DFT results

crystal  space group  system  functional  result  lab value
PbSi5C6  P3m1, No. 156  -  GFN1-xTB (tight binding)  elastic constant C13 76.54 GPa; elastic constant C33 405.4 GPa; elastic constant C44 95.44 GPa; polycrystalline Poisson's ratio ν (Hill average) 0.237; polycrystalline P-wave velocity 8.435 km/s; transverse sound velocity vt of the polycrystalline aggregate 4.951 km/s  -
hexagonal BN  -  (0001) biaxial strain, ε∥ = +3%, ε⊥ = 0  rev-vdW-DF2  calculated bandgap 3.26 eV  unstrained BN (hexagonal, P63/mmc): band gap 6.4 eV (approximate)
InGaAs2  P3m1  -  GGA-PBEsol  lowest zone-center optical phonon frequency (negative if imaginary) 44.22 cm-1  -
TiSiC2  P63mc, No. 186  -  GGA-PBEsol  atomic volume 11.5 Å³/atom  -